With PBE, we obtain for tetragonal Ba2AlNbO6 (P4/mmm) a shear modulus (Hill average) of 100.1 GPa, a Young's modulus (Hill average) of 246.0 GPa, an elastic constant C11 of 286.8 GPa, an elastic constant C12 of 100.2 GPa and an elastic constant C13 of 99.57 GPa.
With PET-OMAD-S (machine-learned potential), we obtain for rhombohedral GaBPSb (R3m) a shear modulus (Hill average) of 53.71 GPa, a Young's modulus (Hill average) of 133.5 GPa, an elastic constant C11 of 167.4 GPa, an elastic constant C12 of 51.67 GPa, an elastic constant C13 of 37.04 GPa and an elastic constant C33 of 192.9 GPa.
Calculations on rhombohedral ordered ScIn0.5Al0.5O3 (R3) with MACE-MPA-0 (machine-learned potential) yield a shear modulus (Hill average) of 82.39 GPa, a Young's modulus (Hill average) of 213.5 GPa, an elastic constant C11 of 304.7 GPa, an elastic constant C12 of 142.7 GPa, an elastic constant C13 of 103.3 GPa and an elastic constant C33 of 269.9 GPa.
Calculations on monoclinic TaSbO5 (Pm) with PET-OMAD-S (machine-learned potential) yield a shear modulus (Hill average) of 64.26 GPa, a Young's modulus (Hill average) of 172.5 GPa, a Poisson's ratio (Hill average) of 0.342, a longitudinal speed of sound in a polycrystal of 6.385 km/s, a transverse speed of sound in a polycrystal of 3.126 km/s and an elastic Debye temperature of 435.7 K.
With PET-MAD-S 1.6 (machine-learned potential), we obtain for ReMoO6 (P4/mmm) a shear modulus (Hill average) of 119.4 GPa, a Young's modulus (Hill average) of 305.1 GPa, an elastic constant C11 of 595.0 GPa, an elastic constant C12 of 60.62 GPa, an elastic constant C13 of 52.38 GPa and an elastic constant C33 of 540.0 GPa.
Calculations on tetragonal ordered ZnS0.4Se0.2Te0.4 (I-4m2) with PBE yield a shear modulus (Hill average) of 26.08 GPa, a Young's modulus (Hill average) of 67.54 GPa, an elastic constant C11 of 98.37 GPa, an elastic constant C12 of 24.60 GPa and an elastic constant C13 of 43.40 GPa.
With PET-MAD-S 1.6 (machine-learned potential), we obtain for 3C-SiC a shear modulus (Hill average) of 172.2 GPa, a Young's modulus (Hill average) of 403.2 GPa, an energy relative to the P63mc structure of -2.56 meV/atom, a Poisson's ratio (Hill average) of 0.171, a Vickers hardness (empirical estimate) of 26.01 GPa and a longitudinal speed of sound in a polycrystal of 11.61 km/s. Experimentally, it has a shear modulus of 191 GPa (β), a Young's modulus of 410 GPa (3C, polycrystal), a Poisson's ratio of 0.2 (chemical vapour deposited), a Vickers hardness of 2550 kgf/mm² (β, ceramic, 2 kgf load, hot pressed) and a longitudinal speed of sound of 11.2 km/s (cubic).
With MACE-MPA-0 (machine-learned potential), we obtain for orthorhombic Ni3GeSi2 (Pmm2) a shear modulus (Hill average) of 63.24 GPa, a Young's modulus (Hill average) of 168.5 GPa, an elastic constant C11 of 186.0 GPa, an elastic constant C12 of 152.6 GPa, an elastic constant C13 of 119.3 GPa and an elastic constant C33 of 403.0 GPa.
With r2SCAN, we obtain for trigonal GaAl5N3P3 (P3m1) a shear modulus (Hill average) of 67.92 GPa, a Young's modulus (Hill average) of 171.9 GPa, an elastic constant C11 of 211.0 GPa, an elastic constant C12 of 70.95 GPa, an elastic constant C13 of 72.42 GPa and an elastic constant C33 of 251.2 GPa.
Calculations on 1T-SnSe2 (P-3m1) with r²SCAN+rVV10 yield a shear modulus (Hill average) of 19.78 GPa, a Young's modulus (Hill average) of 49.33 GPa, an elastic constant C11 of 112.3 GPa, an elastic constant C12 of 30.68 GPa and an elastic constant C13 of 12.66 GPa.
With MACE-MPA-0 (machine-learned potential), we obtain for tetragonal Sr2TiMoO6 (P4/mmm) a shear modulus (Hill average) of 79.72 GPa, a Young's modulus (Hill average) of 206.0 GPa, an elastic constant C11 of 277.0 GPa, an elastic constant C12 of 111.8 GPa, an elastic constant C13 of 103.8 GPa and an elastic constant C33 of 293.5 GPa.
Calculations on rhombohedral ordered InP0.6As0.2Sb0.2 (R3m) with PET-OMAD-S (machine-learned potential) yield a shear modulus (Hill average) of 25.05 GPa, a Young's modulus (Hill average) of 65.25 GPa, a Poisson's ratio (Hill average) of 0.302, a Vickers hardness (empirical estimate) of 3.782 GPa, a longitudinal speed of sound in a polycrystal of 4.128 km/s and a transverse speed of sound in a polycrystal of 2.197 km/s.
With PBEsol, we obtain for trigonal Ga3P2As (P3m1) a shear modulus (Hill average) of 49.79 GPa, a Young's modulus (Hill average) of 123.6 GPa, an elastic constant C11 of 154.8 GPa, an elastic constant C12 of 47.15 GPa and an elastic constant C13 of 37.03 GPa.
Calculations on trigonal Ti3Ta3Al2C4 (P-3m1) with PET-MAD-S 1.6 (machine-learned potential) yield a shear modulus (Hill average) of 124.6 GPa, a Young's modulus (Hill average) of 296.9 GPa, an elastic constant C11 of 315.4 GPa, an elastic constant C12 of 77.95 GPa, an elastic constant C13 of 92.06 GPa and an elastic constant C33 of 289.4 GPa.
With SevenNet-0 (machine-learned potential), we obtain for rhombohedral CdSnO3 (R32) a shear modulus (Hill average) of 44.60 GPa, a Young's modulus (Hill average) of 121.3 GPa, an elastic constant C11 of 219.1 GPa, an elastic constant C12 of 136.3 GPa, an elastic constant C13 of 100.6 GPa and an elastic constant C33 of 194.9 GPa.
With PET-OMAD-S (machine-learned potential), we obtain for tetragonal PbBi (P4/mmm) a shear modulus (Hill average) of 9.35 GPa, a Young's modulus (Hill average) of 26.40 GPa, an elastic constant C11 of 66.51 GPa, an elastic constant C12 of 35.57 GPa, an elastic constant C13 of 46.42 GPa and an elastic constant C33 of 59.26 GPa.